non-crystalline Ga-Zn oxide of metal composition Ga:Zn = 1:2, O atom (bonded to 3 Zn; 2.51 Å from the defect) at an O vacancy (charge +2; the missing O was bonded to 1 Ga and 3 Zn; nearest metals Ga at 2.1 Å, Zn at 2.2 Å, Zn at 2.4 Å, Zn at 3.1 Å and Zn at 3.1 Å) | r2SCAN (remark: such values missed their lab check; a learned potential made the glass) | quadrupole coupling C_Q of ¹⁷O: 4.59 MHz | field-gradient asymmetry η: 0.78
OH-terminated m-ZrO2(-111) (4.5 bridging OH nm⁻²), C atom (in C2H5S; bonded to 2 H, C and S) of reacted EtSH (split into C2H5S (on Zr) and H (on O)), coverage = 0.75/nm2 | HSE06 ΔSCF on r2SCAN+rVV10 geometries (remark: not checked against measurements; other products may be lower) | core-level C 1s binding-energy shift (relative to C bonded to 2 H, C and S in gaseous EtSH): -1.91 eV
gas-phase dissociative electron attachment e⁻ + AlH2(vinyl) → AlH(vinyl)⁻ + H | CCSD(T)//ωB97X-D3(BJ) (remark: not checked against measurements) | thermochemical threshold energy at 0 K: 2.50 eV
one Re atom on defect-free freestanding single-layer InSe | RPBE on r2SCAN+rVV10 geometries (remark: the same calculation in r2SCAN+rVV10 missed its lab check; a second code binds it more weakly) | binding energy (at its deepest site, against the free atom, positive if bound): 2.84 eV
diamond cubic Si [Fd-3m], B on Si's site next to interstitial Fe, charge +1, spin 2, about Cs symmetry, nucleus: Si with 4 Si at 2.36 to 2.42 Å and 1 Fe at 2.74 Å, 2.74 Å from the atom with the most spin | DD-PBE0 on HSE06 geometries (remark: the isotropic part lacks core polarization) | isotropic ²⁹Si hyperfine coupling a: -5.55 MHz | axial ²⁹Si hyperfine coupling b (A∥ = a + 2b): -1.04 MHz
non-crystalline Ga-Zn oxide of metal composition Ga:Zn = 1:1, O atom (neighbours Ga at 1.86 Å (which has 4 O), Ga at 1.88 Å (3 O), Zn at 1.96 Å (4 O); 3.07 Å from the defect) at an O vacancy (charge +1; the missing O was bonded to 2 Ga and 1 Zn; nearest metals Ga at 1.8 Å, Zn at 2.5 Å, Ga at 2.7 Å, Zn at 3.6 Å and Ga at 3.7 Å) | LAK on r2SCAN geometries (remark: not checked against measurements; a learned potential made the glass; this form is never the stable one in HSE06) | isotropic ¹⁷O hyperfine coupling: -71.5 MHz | principal ¹⁷O hyperfine value (smallest in size): -60.5 MHz | principal ¹⁷O hyperfine value (middle in size): -60.6 MHz | principal ¹⁷O hyperfine value (largest in size): -93.5 MHz
gaseous MnO, name: manganese monoxide | ωB97M-V without VV10//ωB97X-D3(BJ) | dipole moment: 5.40 D
bare Rh(111), O atom (bonded to O, and to Rh of the surface; one of 2 alike) of intact adsorbed O3, coverage 1.01 per nm² | RPBE ΔSCF on r2SCAN+rVV10 geometries (remark: not checked against measurements; at best metastable, as a reacted form is lower) | core-level O 1s binding-energy shift (relative to O bonded to O in gaseous O3, after adding the adsorbate-free surface's work function): -6.14 eV
surface reaction OH(ads) → H(ads) + O(ads) on Ir(111) | harmonic transition-state theory on r2SCAN+rVV10//rev-vdW-DF2 (remark: the same calculation in rev-vdW-DF2 missed its lab check on barriers) | log10 of the forward rate constant in s⁻¹ (200 °C): 3.6 | log10 of the forward rate constant in s⁻¹ (300 °C): 5.2 | log10 of the forward rate constant in s⁻¹ (400 °C): 6.4 | log10 of the backward rate constant in s⁻¹ (300 °C, per site at unit coverages): 1.8
amorphous In-Ga-Zn oxide (In:Ga:Zn = 4:1:1), O atom (bonded to 2 In and 1 Ga; to 2 In, 1 Ga and 1 Zn without the defect; 2.45 Å from the defect) at an O vacancy (charge +2; the missing O was bonded to 3 In and 1 Ga; nearest metals In at 2.2 Å, In at 2.3 Å, In at 2.4 Å, Ga at 2.4 Å and In at 3.1 Å) | HSE06 on r2SCAN geometries (remark: such values missed their lab check; a learned potential made the glass) | quadrupole coupling C_Q of ¹⁷O: 5.01 MHz
low-density amorphous InGaZnO4 (5.53 g/cm³), Ga atom (bonded to 5 O; 2.59 Å from the defect) at interstitial H (charge -1; as a hydroxyl; nearest metals Zn at 2.5 Å, Ga at 2.6 Å, In at 2.7 Å, Zn at 2.8 Å and Ga at 3.0 Å) | r2SCAN (remark: such values missed their lab check; a learned potential made the glass; the structure isn't a minimum in HSE06; metals trap two of the electrons, and in HSE06 such forms are almost never as stable as charge +1; includes a lasting rearrangement of the glass) | quadrupole coupling C_Q of ⁷¹Ga: -18.5 MHz | field-gradient asymmetry η: 0.24
bilayer of H-MoSTe (S-Mo-Te from the bottom) on WSe2 midway between AbA BaB and AbA CbC stacking, sites labeled bottom to top, uppercase for anions and lowercase for cations, strained to the same lattice parameter | rev-vdW-DF2 (remark: not checked against measurements; sensitive to the choice of valence shells) | energy relative to AbA BaB stacking: 19.92 meV per unit cell | interlayer spacing between the facing atomic planes: 3.177 Å
clean copper (111) surface, reaction MoO2Cl2 → MoO2Cl* + Cl* at a full inhibitor layer of acetic acid (bound by AcOH → C2H3O2* + ½ H2; 6.7 per nm²), less one molecule per cell,, A = 1.48 nm², P = 10 Pa | transition-state theory on rev-vdW-DF2//r2SCAN+rVV10 (remark: not checked against measurements; from a constrained structure, not a true saddle; the inhibitors move aside, over an unknown barrier; the top may be a constrained point on the way into the layer; with estimated vibrations) | log10 of the rate constant of the reaction from the adsorbed state in s⁻¹ (400 °C): 9.6 | log10 of the reverse rate constant in s⁻¹ (400 °C): 7.7 | log10 of the forward rate per site in s⁻¹, ignoring the reverse reaction (400 °C): 0.1
non-crystalline In–Ga–Zn oxide with [In]:[Ga]:[Zn] = 2:1:1, O atom (bonded to 2 In, 1 Ga and 1 Zn; 3.01 Å from the defect) at an O vacancy holding one H (charge -1; as H on metal; the missing O was bonded to 1 Ga and 2 Zn; nearest metals Zn at 1.6 Å, Ga at 1.6 Å, Zn at 2.2 Å, Zn at 2.6 Å and In at 3.3 Å) | LAK on r2SCAN geometries (remark: such values missed their lab check; a learned potential made the glass; the structure isn't a minimum in HSE06; it may ionize in a larger cell; metals trap two of the electrons, and in HSE06 such forms are almost never as stable as charge +1) | quadrupole coupling C_Q of ¹⁷O: 2.61 MHz
reaction Me-amd* → CH3NC(CH3)NCH2* + H* on Ni-terminated δ-Ni2Si(100) (axes b < a < c), Me-amd: N,N'-dimethylacetamidinate | harmonic transition-state theory on RPBE//rev-vdW-DF2 | log10 of the forward rate constant in s⁻¹ (200 °C): 4.5 | log10 of the forward rate constant in s⁻¹ (300 °C): 6.0 | log10 of the forward rate constant in s⁻¹ (400 °C): 7.1 | log10 of the backward rate constant in s⁻¹ (300 °C, per site at unit coverages): 6.9
monoclinic (P21/c) HfO2 with Ca on 3.12% of the cation sites and compensating vacancies on 1.56% of the O sites, clamped to the polar phase's (001) plane at +3% biaxial strain, in its own lowest orientation, one quasi-random Hf31CaO63 cell | r2SCAN+rVV10 | mean Born effective charge of Ca: 2.53 e | mean Born effective charge of Hf: 5.10 e | mean Born effective charge of O: -2.55 e
the reaction NO* → N* + O* on Si-terminated tetragonal WSi2(112) | rev-vdW-DF2 (remark: not checked against measurements; the surface itself rearranges) | reaction energy (each species adsorbed separately): -2.63 eV
free-standing (01-11) film of 6 cation layers cut from hexagonal (P-3m1) La2O3, indices based on a 3.9 × 3.9 × 6.1 Å unit cell, bare surfaces | r2SCAN+rVV10 (remark: not checked against measurements) | mean bond length of O bound to 3 cations (at the surface): 2.34 Å | mean Bader charge of O bound to 3 cations (at the surface): -1.37 e | mean bond length of O bound to 4 cations (at the surface): 2.35 Å | mean Bader charge of O bound to 4 cations (at the surface): -1.34 e | mean bond length of O bound to 5 cations (at the surface): 2.70 Å | mean Bader charge of O bound to 5 cations (at the surface): -1.44 e
supported Mo_4 cluster on hydroxylated α-Al2O3(0001) at a bridging-OH density of 15.3 nm⁻², best structure from the search, no reaction with the substrate | rev-vdW-DF2 (remark: the same calculation in r2SCAN+rVV10 missed its lab check) | energy per atom relative to the bulk metal: 3.35 eV | binding energy per atom against free atoms (positive if bound): 3.41 eV | energy to split into adsorbed clusters of 2 and 2 atoms: 2.22 eV
SiC [P63mc], cleavage on the (01-12) plane, 4H polytype, a cut that shares one atomic plane's atoms between the two sides, with C outermost on both sides | PBEsol on rescaled r2SCAN geometries (remark: not checked against measurements; may depend on the slab's thickness) | relaxed work of separation (both faces together, in the 1×1 cell): 6.71 J/m²
α-cristobalite SiO2(101) with 4.9 Si-CH3 per nm², Cl atom (bonded to C of the surface) of reacted Cl2 (split into CH3Cl (with CH3 from the slab, with no bond to the surface) and Cl (on Si)), coverage 0.61 per nm² | r2SCAN on r2SCAN+rVV10 geometries (remark: other products may be lower) | Bader charge of Cl (ground state): -0.31 e | Bader charge of Cl (with the core hole, counting its charge): 0.27 e | adsorbate's gain of Bader electrons with the core hole (which overstates the charge transfer): 0.43
β-silicon nitride, interstitial O (O_i), in the q = -2 charge state | HSE06 | distance from O to Si (the 2 nearest Si): 1.76 Å | stretching force constant between O and Si (the 2 nearest Si): 8.7 eV/Å² | distance from O to N (the nearest N): 2.26 Å | stretching force constant between O and N (the nearest N): 11.6 eV/Å² | distance from O to N (the 2nd nearest N): 2.40 Å | stretching force constant between O and N (the 2nd nearest N): 7.4 eV/Å²
gas-phase silylation Pt(acac)2 + SiH4 → Pt(SiH3)(acac) + Hacac, Hacac: acetylacetone (enol), acac: acetylacetonate | ωB97M-V//ωB97X-D3(BJ) (remark: not checked against measurements; a far lower saddle may exist) | transition-state enthalpy at 298 K (relative to the separated reactants, singlet path, step 1 of 2): 109.4 kJ/mol
the gas-phase dissociative ionization e⁻ + iPrNH2 → CH3CH(CH2)NH2 + H⁺ + 2 e⁻, parent molecule: isopropylamine | PBE0-D3(BJ)//ωB97X-D3(BJ) | thermochemical threshold energy at 0 K: 17.81 eV